DFT results

When Al3 Cu1 Ir2 Zr3 in P-62m, No. 189 is calculated with LDA (remark: doubtful: it includes the strain energy of another functional's geometry), the formation enthalpy is -0.8 eV/atom.

We ran r²SCAN on Cl6 Li1 Os1 in P-1, No. 2 and found that its formation enthalpy is -1.0 eV/atom.

When Hf1 N6 Zr5 in P4/mmm, No. 123 is calculated with OFR2, the formation enthalpy is -2.0 eV/atom.

We ran r²SCAN on Ca1 Cs2 S2 in Ibam, No. 72 and found that its formation enthalpy is -1.7 eV/atom.

When Sc2NiAs in Amm2 is calculated with PET-OMat-S (machine-learned potential), the formation enthalpy is -0.9 eV/atom.

We ran SCAN on Au1 H1 Te1 in P-1, No. 2 (remark: doubtful: it includes the strain energy of another functional's geometry) and found that its formation enthalpy is -0.1 eV/atom.

We ran BEEF-vdW on ordered Ba0.5Sr0.5LaAu2Sn2 in C2/m, No. 12 and found that its formation enthalpy is -0.8 eV/atom.

When Ag1 Ga2 In3 S4 Se4 in P-4, No. 81 is calculated with BLYP, the formation enthalpy is -0.6 eV/atom.

When As1 Bi1 Sc2 in R-3m, No. 166 is calculated with optB88-vdW, the formation enthalpy is -1.1 eV/atom.

When ordered NaRbS0.5Se0.5 in P4mm, No. 99 is calculated with GGA-PBEsol, the formation enthalpy is -0.8 eV/atom.

When SnPt3S8 in C2/m is calculated with r2SCAN+D3(BJ)-ATM, the formation enthalpy is -0.5 eV/atom.

We ran r2SCAN+D3(BJ) on In2SeS5 in P1 and found that its formation enthalpy is -0.4 eV/atom.

We ran PET-OMat-S (machine-learned potential) on As1 Sb3 Se2 Y6 in C2, No. 5 and found that its formation enthalpy is -1.5 eV/atom.

When Be3 Hg3 S4 Se2 in P3m1, No. 156 is calculated with LDA (remark: doubtful: it includes the strain energy of another functional's geometry), the formation enthalpy is -0.5 eV/atom.

We ran SevenNet-l3i5 (machine-learned potential) on elpasolite K2LiAlH6 and found that its formation enthalpy is -0.3 eV/atom.

We ran GGA-PBEsol on ordered In0.5Al0.5As0.25Sb0.75 in Pmm2, No. 25 and found that its formation enthalpy is -0.1 eV/atom.